Calculated properties

With PBEsol ΔSCF on HSE06 geometries, we obtain for a Zn atom (bonded to 3 O at 1.97 to 2.11 Å and 1 N at 2.05 Å; bonded to the added N; 0.4 Å into the amorphous InGaZn4O7 from the interface) at an O vacancy with 2 N in place of 2 O beside it (charge +3; spin moment 1 μB; 0.8 Å into the amorphous Al2O3 from the interface) in a stack of amorphous Al2O3 on amorphous InGaZn4O7 (remark: atoms' shifts narrowly missed their lab check; one small model of the interface; includes a wider rearrangement of the stack; atoms move off their sites) an initial-state term of the Zn 2p XPS chemical shift, measured from the mean peak position within the amorphous InGaZn4O7 layer of the model without the defect of 1.12 eV and a core-hole screening part of the zinc 2p XPS peak shift from the mean position inside the defect-free amorphous InGaZn4O7 layer of -0.15 eV.
With r2SCAN ΔSCF, we obtain for Zn incorporated on the Cu sublattice in cuprous oxide (Cu2O) (Pn-3m) (charge -1, atom: Zn with 2 O at 1.98 Å and 1 Cu at 2.48 Å, part of the defect) (remark: such values missed their lab check, which had only other elements) an initial-state component of the Zn 2p XPS chemical shift, referenced to zinc substituting for copper in the +1 charge state of -2.13 eV.